CsRbCd₂As₂ (P4mm)
functional: r2SCAN meta-GGA
hole mass (harmonic mean over directions): 0.446 m_e

Mg4TiSiO8 (F-43m)
functional: GGA-PBEsol
hole mass (harmonic mean over directions): 2.160 m_e
shear modulus (Hill average): 94.37 GPa
Young's modulus (Hill average): 239.1 GPa
highest zone-centre vibration of the computed cell: 802.5 cm⁻¹
energy of mixing from Mg2SiO4 and Mg2TiO4 in the Fd-3m structure: 11.92 meV/atom
Poisson's ratio (Hill average): 0.267

KH₂I (Pmmn)
functional: r2SCAN+D3(BJ)
remark: doubtful
hole mass (harmonic mean over directions): 1.425 m_e

scheelite LuNbO4 (I41/a)
functional: DFT-LDA
hole mass (harmonic mean over directions): 1.956 m_e

CsBeCl₃ (Cmc2₁)
functional: GGA-PBEsol
remark: doubtful
hole mass (harmonic mean over directions): 2.206 m_e

MgHgO2 (R-3m)
functional: LAK
hole mass (harmonic mean over directions): 1.394 m_e

TlNaS (P4/nmm)
functional: DFT-LDA
remark: doubtful
hole mass (harmonic mean over directions): 0.640 m_e

In₃P₂Sb (Imm2)
functional: r2SCAN meta-GGA
hole mass (harmonic mean over directions): 0.081 m_e

K₂Na₃H₅ (C2/m)
functional: r2SCAN meta-GGA
hole mass (harmonic mean over directions): 2.214 m_e

Cs₂MgTiTe₄ (I4̄2m)
functional: DFT-LDA
remark: doubtful
hole mass (harmonic mean over directions): 1.330 m_e

Ba₃Mg₂CdO₆ (C2)
functional: optPBE-vdW
remark: doubtful
hole mass (harmonic mean over directions): 3.615 m_e

ScGa₂AlN₄ (P4̄m2)
functional: DFT-LDA
hole mass (harmonic mean over directions): 0.920 m_e